DFT results

r2SCAN+rVV10 predicts that the reaction aniline → NHPh* + H* (by N-H scission) on bare (110) face of copper (surface cell area 1.08 nm²) has a N-H distance at the transition state (a bond that the reaction breaks) of 1.49 Å, a lower bound on the transition state's imaginary frequency of 1228 cm-1 and a zero-point correction to the transition-state energy (relative to the separated reactants) of -0.26 eV.

harmonic transition-state theory on optB88-vdW//rev-vdW-DF2 predicts that the reaction CO* → C* + O* on Rh(111) precovered with 4.0 C per nm² (1.01 nm² cell) (remark: the same calculation in rev-vdW-DF2 missed its lab check on clean surfaces' barriers; the layer rearranges into a higher form than its reference, and a lower one may exist) has a log10 of the forward rate constant in s⁻¹ (200 °C) of -23.4, a log10 of the forward rate constant in s⁻¹ (300 °C) of -17.3, a log10 of the forward rate constant in s⁻¹ (400 °C) of -12.9, a log10 of the backward rate constant in s⁻¹ (300 °C, per site at unit coverages) of -0.9 and a log10 of the reaction probability per collision from the gas (300 °C, if the layer doesn't block it) of -17.5.

LDA on r2SCAN+rVV10 geometries predicts that a free-standing Hf$_{0.5}$Zr$_{0.5}$O$_{2}$ slab (parent phase: monoclinic P21/c, orientation: (-111), cation layers: 3) (alternating Hf/Zr atomic layers, clean surfaces) (remark: not checked against measurements) has a surface energy (mean of both faces) of 1.34 J/m², an energy relative to the bulk monoclinic (P21/c) phase of 614.6 meV per cation and a magnitude of the difference between its faces' vacuum levels of 0.02 eV.

r2SCAN-D4//ωB97X-D3(BJ) gives the gas-phase ion-pair process e⁻ + WF(OH) → WF⁺ + OH⁻ + e⁻ (remark: not checked against measurements; a ground state's spin is unsure) a thermochemical threshold energy at 0 K of 11.43 eV.

ωB97M-V/C-PCM//B3LYP-D4 gives aqueous-phase Ge–F hydrolysis of Ge(OH)$_{3}$-F by H2O (pure water, 3 explicit water molecules added, via the associative pathway) (remark: this method missed its lab check; in ωB97M-V/SMD it lies below a neighboring minimum, so is no barrier from that side) a Gibbs energy of the second transition state relative to the separated reactants (H transfer, 25 °C) of 7.6 kJ/mol.

HSE06 hybrid DFT gives lutetium on the hafnium site in polar orthorhombic HfO$_{2}$ (Pca2$_{1}$) (net spin moment: 1 μB for charge 0, 0 μB for charge -1) (remark: the same atoms are lower as another defect; such energies were too low in their lab check) a vertical emission energy if radiative (electron capture at charge 0) of 4.14 eV and a vertical photoionization energy (hole release from charge 0) of 1.95 eV.

scalar-relativistic Hartree-Fock gives a pair of neutral Pd and Ba atoms in vacuum (energies in the center-of-mass system, classical scattering by the repulsive branch of the lowest state identified) (remark: not checked against measurements) a momentum-transfer cross section (at 100 eV) of 5.30 Å², a momentum-transfer cross section (at 300 eV) of 3.54 Å², a momentum-transfer cross section (at 1000 eV) of 2.05 Å² and a momentum-transfer cross section (at 3000 eV) of 1.10 Å².

rev-vdW-DF2 predicts that *CH$_{3}$C → *CH$_{2}$C + *H over Ir(211) (remark: not checked against measurements) has a reaction energy (each species adsorbed separately) of -0.16 eV.

transition-state theory on ωB97M-V//r2SCAN+rVV10 predicts that the reaction Ru(tmm)(CO)3 → Ru(tmm)(CO)2* + CO (Ru(tmm)(CO)3 = tricarbonyl(trimethylenemethane)ruthenium) at a full inhibitor layer of methanesulfonic acid (bound by MeSO3H + OH* → CH3SO3* + H2O; 3.4 per nm²) on OH-terminated amorphous SiO$_{2}$ (4.1 OH nm⁻²) (lateral cell area 1.45 nm², under 10 Pa of gas) (remark: not checked against measurements; from a constrained structure, not a true saddle; one patch of a glass that a learned potential made; the constraint may raise the top; the slab has a lower form; with estimated vibrations) has a log10 of the rate constant of the reaction from the adsorbed state in s⁻¹ (250 °C) of -17.5.

HSE06 hybrid DFT gives manganese on the silicon site in β-N$_{4}$Si$_{3}$ (charge 0, spin 3/2, about Cs symmetry, nucleus: Si with 4 N at 1.69 to 1.74 Å, 2.97 Å from the atom with the most spin, mean of 2 alike) a net spin on the atom (in its Voronoi cell) of 0.017 electrons, a net s spin on the atom (in its PAW sphere) of 0.002 electrons, a net p spin on the atom (in its PAW sphere) of 0.006 electrons and a net d spin on the atom (in its PAW sphere) of 0.005 electrons.

PBEsol on HSE06 geometries predicts that magnesium on the silicon site in 4H-CSi (4H polytype, charge state 0, S = 1, at the quasi-cubic Si site, approximately Cs symmetry) has a net spin on all the C atoms of 1.78 electrons, a net spin on all the Mg atoms of 0.08 electrons and a net spin on all the Si atoms of 0.14 electrons.

r2SCAN+rVV10 predicts that orthorhombic antipolar ZrO$_{2}$ (space group No. 61, Pbca) containing erbium on 6.25% of its cation sites and charge-balancing oxygen vacancies on 1.56% of its O sites (relaxed lattice parameters and positions (zero stress), one Zr$_{30}$Er$_{2}$O$_{63}$ SQS, no configurational averaging) has a volume per cation site of 33.99 Å³.